{"compound": "Nb3V5Ir4B8", "space_group": "Pm", "method": "DFT (r2SCAN)", "avg. Bader charge (Nb) [e]": 1.38, "avg. Bader charge (V) [e]": 1.22, "avg. Bader charge (Ir) [e]": -1.09, "avg. Bader charge (B) [e]": -0.74}